| formula | space group | functional | remark | result |
|---|---|---|---|---|
| CuAlI2Cl4 | I-42m | r2SCAN+rVV10 | - | calculated band gap 0.00 eV |
| Na3BAs2 | R-3c, no. 167 | r2SCAN+rVV10 | - | energy of formation -0.39 eV/atom |
| Rb3TlF6 | P21/c | r2SCAN | - | density 4.62 g/cm³; energy above competing phases 8 meV/atom; cohesive energy 3.61 eV/atom |
| RuSbAs | Pmn21, no. 31 | r2SCAN, of the electrons alone, at long wavelengths | - | refractive index 4.608; birefringence 0.754 |
| lanthanum tetrahydride (LaH4) | I4/mmm, no. 139 | r2SCAN+rVV10 | - | volume 9.2 Å³/atom |
| CaMg2Ag | Cmcm | r2SCAN | - | energy of formation -0.21 eV/atom |
| hafnon (hafnium orthosilicate) | - | PBEsol | - | rise of pressure for each kelvin at fixed volume and 300 K by PBEsol 1.95 MPa/K |
| KLiF2 | I-42d | r2SCAN | - | net moment 0.00 μB/atom |
| CuC4N3 | Ima2, no. 46 | derived from perturbation theory for the dielectric response (r2SCAN) | - | birefringence within the layers 0.162 |
| InHoNdLi | F-43m, no. 216 | r2SCAN | 4f moments left out; the magnetic order is undecided | largest atomic moment 0.08 μB; magnetisation 0.03 T; size of the spin polarisation at Fermi level 4 %; lead of parallel spins over the best other order 0.0 meV per magnetic atom |
| Bi5HfLa3 | P63/mcm, no. 193 | r2SCAN+rVV10 | - | energy of formation -0.99 eV/atom |
| SmMgCuAs2 | P3m1 | r2SCAN | - | energy of formation -0.97 eV/atom |
| HfZnS3 | Cmc21, no. 36 | HSE06 | - | calculated band gap 2.10 eV |
| Sn2Cs3F7 | Fmm2, no. 42 | r2SCAN | - | energy of formation -2.70 eV/atom |
| SrZn3ZrN4 | P42/m | an independent-particle absorption spectrum (r2SCAN, shifted to HSE06's gap) | - | birefringence at 589 nm 0.092; refractive index at 589 nm 2.63; calculated height of the onset of absorption above the band gap 0.18 eV |
| ScHg2CsCl6 | Cm, no. 8 | r2SCAN+rVV10 | - | net moment 0.00 μB/atom |